L10 FeNi [P4/mmm], (110) surface, 8.7 Å film by LDA → magnetization M 1.7 μ_B/atom
Bi1 Ge5 La8 [I-4, No. 82], point defect Sn_Ge (site 1 of 2), 1-in-10 replacement by HSE → substitution energy 0.2 eV
Sc8Pt4Cu2ZnCd [P2/m] by r²SCAN → atomic volume 18 Å^3/atom
MoPt3Pd3 [P63/m], (0001) surface, 4.5 Å film by vdW-DF-cx → electronic density of states near the Fermi level (within about 0.2 eV) 1.240 states/eV per atom
In4GeS3 [I4/mmm], neutral In vacancy (next to 2 Ge and 4 S), 32-atom cell by LDA → electronic density of states near the Fermi level (within about 0.4 eV) 0.252 states/eV per atom
Al1 As4 Ga5 N2 [Cm, No. 8], point defect C_N (site 1 of 2), 1-in-6 replacement by MACE-MPA-0 (machine-learned potential) → substitution energy 1.6 eV
Au1 Ni1 Y1 [P21/c, No. 14] by rVV10 → electronic density of states near the Fermi level (within about 0.4 eV) 0.671 states/eV per atom
Be1 Mg3 S4 [I-42m, No. 121] by r²SCAN50 → calculated E_g 7.0 eV